{"formula": "oxygen vacancy near the a-HfO2/a-Al2O3 interface", "case": "at a depth of 0.3 Å in amorphous Al2O3 from interface 2, with 1 Al and 2 Hf nearest neighbors", "xc": "TASK", "remark": "one site in one model; shallow levels aren't counted; the defect moves or rebonds away from this site; a lower structure may be missing", "stable charge state at the a-HfO2 VBM [e]": 2, "defect charge state with the Fermi level at the conduction band edge of amorphous HfO2 [e]": 0.00}
{"formula": "alpha-Al2O3", "sg": "R-3c", "case": "C on O's site, charge -1, 1 unpaired electron", "xc": "DFT-PBEsol", "d(C–Al) for the 2 closest Al atoms [Å]": 1.88, "radial force constant kr between C and each of its 2 nearest Al neighbours [eV/Å²]": 14.3, "interatomic distance r(C–Al) to the 3rd through 4th closest Al atoms [Å]": 1.97, "k_stretch(C–Al) for the 3rd–4th nearest Al [eV/Å²]": 8.1}
{"formula": "a-HfO2 (6.7 OH/nm²)", "case": "reaction O-H* + PCl3 → O-PCl2* + HCl, supercell area 1.19 nm², p_gas = 10 Pa", "xc": "transition-state theory on optB88-vdW//r2SCAN+rVV10", "remark": "r2SCAN+rVV10 missed its lab check on sticking probabilities; one patch of a glass that a learned potential made; other bonds change too; with estimated vibrations", "decadic logarithm of the rate coefficient in s⁻¹ for reaction out of the adsorbed state at 250 °C": 5.9}
{"formula": "isolated Ni adatom on free-standing 1H-phase monolayer MoS2 with one S vacancy in the top surface, strained biaxially by +6% (tensile)", "case": "adsorption geometry, approach from the underside", "xc": "r2SCAN+rVV10", "remark": "this method missed its lab check", "vertical displacement from the sheet midplane, upward positive [Å]": -1.53}
{"formula": "low-density amorphous structure of InGaZnO4 at 4.75 grams per cubic centimetre", "case": "O atom (bonded to 1 Ga and 2 Zn at 1.80 to 2.11 Å), quenched structure 8, no defects", "xc": "DFT-r2SCAN", "remark": "such values missed their lab check; a learned potential made the glass", "¹⁷O C_Q [MHz]": 4.59, "quadrupolar asymmetry": 0.79}
{"formula": "adsorbed CH3CH2C on Ir(211)", "xc": "optB88-vdW//rev-vdW-DF2", "remark": "the same calculation in rev-vdW-DF2 missed its lab check", "energy of formation from CH4(g) and H2(g) [eV]": 1.28}
{"formula": "Sc-doped tetragonal (P42/nmc) HfO2 with Sc on 6.25% of cation sites and compensating vacancies on 1.56% of O sites", "case": "-1% biaxial strain relative to the polar phase's (001) plane, lowest-energy orientation for this phase, one Hf30Sc2O63 SQS cell", "xc": "r2SCAN+rVV10", "crystal volume per cation-sublattice site [Å3]": 32.54, "mean biaxial stress (tension positive) [GPa]": -3.3}
{"formula": "Mo at the Σ11 (113)[1-10] symmetric tilt grain boundary in fcc Cu", "case": "substituting for Cu, 4.72 solute atoms per nm²", "xc": "LDA + Landauer transport", "remark": "the same calculation in r2SCAN missed its lab check on pure metals' clean boundaries; what a magnetic solute adds depends strongly on the functional; the functionals differ on the solute's moment; may not be converged; its magnetic state is unsure", "solute-induced increase in specific grain boundary resistance [fΩ m²]": 1.06, "RA product [fΩ m²]": 1.12, "mean reflection coefficient for electrons [%]": 56.1, "Landauer G/A [×10¹⁵ S/m²]": 0.4990}
{"formula": "methylated amorphous SiO2 with 2.8 Si-CH3/nm² and 1.4 OH/nm² (model of SiOCH)", "case": "isopropanol adsorbed, 1.45 nm² surface unit cell", "xc": "transition-state theory on r2SCAN+rVV10", "remark": "not checked against measurements; one patch of a glass that a learned potential made; the slab may have a lower form", "Arrhenius activation energy for molecular desorption (250 °C) [eV]": 0.73, "lg(A/s⁻¹) for desorption of the undissociated molecule, T = 250 °C": 17.0, "log10 of the rate constant for non-dissociative desorption in s⁻¹ at 150 °C": 8.3, "log10 of the rate constant for non-dissociative desorption in s⁻¹ at 250 °C": 10.0, "log10 of the rate constant for non-dissociative desorption in s⁻¹ at 350 °C": 11.1, "log10 of the rate constant for non-dissociative desorption in s⁻¹ at 450 °C": 11.9}
{"formula": "gas-phase dissociation MgH(tBu) → MgH + tBu", "xc": "B2GP-PLYP-D3(BJ)//ωB97X-D3(BJ)", "remark": "not checked against measurements", "BDE(0 K) [eV]": 2.01}
{"formula": "amorphous phase of In-Ga-Zn-O with 3:2:1 cation stoichiometry", "case": "Ga atom (bonded to 4 O; 3.72 Å from the defect) at an O vacancy (charge 0; the missing O was bonded to 2 In and 1 Ga; nearest metals In at 1.7 Å, In at 1.8 Å, Ga at 2.4 Å, In at 3.0 Å and Ga at 3.4 Å)", "xc": "DFT-r2SCAN", "remark": "not checked against measurements; a learned potential made the glass; with the core hole its sign may differ", "initial-state Ga 1s core-level shift (CLS) from the mean Ga binding energy in the defect-free film [eV]": 0.01, "initial-state chemical shift of the Ga 1s XPS binding energy from the same atom's defect-free value [eV]": -0.05}
{"formula": "reaction Ru(acac)2(CO)2* → Ru(CH3C(O)CHC(CH2)O)(acac)(CO)2* + H* on Ru(0001) precovered with 15.7 Si per nm²", "case": "1.59 nm² cell, acac: acetylacetonate", "xc": "harmonic transition-state theory on optB88-vdW//rev-vdW-DF2", "remark": "the same calculation in rev-vdW-DF2 missed its lab check on clean surfaces' barriers; an adsorbed state may be short-lived; the search may have missed a lower arrangement of the layer; the barrier may be too low, as DFT didn't follow the whole path", "log10 of the reverse rate constant in s⁻¹ at 300 °C, per site at unit coverages": -8.8}